Computed values

Formula; Symmetry; Theory; Remark; Result
monoclinic Ca3WO6 (10-1) grown on tetragonal CuInSe2 (110); -; r2SCAN+rVV10 with HSE06 band edges; -; "hole barrier from Ca3WO6 into CuInSe2 -2.56 eV; electron barrier from CuInSe2 into Ca3WO6 1.32 eV"
cubic AlP (111)B grown on orthorhombic Cu2MgSiSe4 (010), fit 2; -; r2SCAN+rVV10 with HSE06 band edges; -; "hole barrier from AlP into Cu2MgSiSe4 -0.00667 eV; electron barrier from Cu2MgSiSe4 into AlP 0.142 eV"
hexagonal Zr (10-10)/orthorhombic CdP2 (010), fit 2; -; r2SCAN+rVV10; -; "minimum distance across the interface d_min 2.61 angstrom; interface dipole (ID) 0.651 eV"
cubic GeTe (110) grown on trigonal Ge3N4 (10-10); -; r2SCAN+rVV10 with HSE06 band edges; -; "hole barrier from GeTe into Ge3N4 2.03 eV; electron barrier from Ge3N4 into GeTe -1.51 eV"
triclinic ordered In0.5Ga1.5O3; P-1, No. 2; r2SCAN; -; "mass per unit volume 6.13 g/cm3; formation energy with respect to competing phases 12 meV atom⁻¹; cohesive energy of the solid 4.81 eV atom⁻¹"
rhombohedral CaCN2 (11-20)/orthorhombic YScO3 (001); -; r2SCAN+rVV10; -; "interface separation energy 1.51 J/m²; minimum distance across the interface d_min 2.18 angstrom; interface dipole (ID) -1.08 eV"
Fd-3m SrPd2(100) on I-42m Cu2HgSiTe4(001); -; r2SCAN+rVV10; -; "minimum distance across the interface d_min 2.49 angstrom; interface dipole (ID) -1.99 eV"
cubic RuSi (100)/tetragonal Ca4P2O (001); -; r2SCAN+rVV10; -; "interface separation energy 2.57 J/m²; minimum distance across the interface d_min 2.37 angstrom; interface dipole (ID) 1.70 eV"
tetragonal TiSb2 (112)/hexagonal Re (0001); -; r2SCAN+rVV10; -; "interface separation energy 3.12 J/m²; minimum distance across the interface d_min 2.68 angstrom; Φ(TiSb2) − Φ(Re) -0.552 eV"
monolayer GeSe on Os(0001); -; r2SCAN+rVV10 with HSE06 band edges; "the sheet didn't stay whole; this method failed a lab check: a barrier's change between two contacts, against spectra"; "Φ_Bn 0.840 eV; Φ_Bp 1.03 eV"
Al0.5625Ga0.4375P–GaP heterointerface, strained to GaP (001); -; HSE06 with spin–orbit coupling; -; "electron barrier from Al0.5625Ga0.4375P into GaP 0.337 eV; hole barrier from Al0.5625Ga0.4375P into GaP -0.330 eV; theoretical band gap of Al0.5625Ga0.4375P 2.21 eV; theoretical band gap of GaP 2.22 eV"
I41/amd TaBO4(100) on F-43m AlAs(110); -; r2SCAN+rVV10; -; "interface separation energy 1.83 J/m²; minimum distance across the interface d_min 1.79 angstrom; interface dipole (ID) -0.119 eV"